Simulation summary

At the HSE06 level, the carbon-carbon pair (C_N–C_B) in boron nitride (F4̄3m) (spin-1/2 center with charge +1, near-Cs symmetry) shows a net unpaired spin on all boron atoms combined of 0.15 electrons, a net unpaired spin on all carbon atoms combined of 0.31 electrons and a net unpaired spin on all nitrogen atoms combined of 0.54 electrons.